monoclinic C6H4Br2O2S (space group Pc, monoclinic) (ε_biax = +1% in the (001) plane) was studied in rVV10, where its strain energy Es equals 0.195 meV per atom and its ⟨σ∥⟩ (tension positive) equals 0.217 GPa.
Cu5Al4 (space group I4/mmm) (-2% uniaxial strain along [100]) was studied in EAM (force field), where its strain energy Es equals 3.045 meV per atom and its uniaxial tensile stress (negative in compression) equals -3.939 GPa.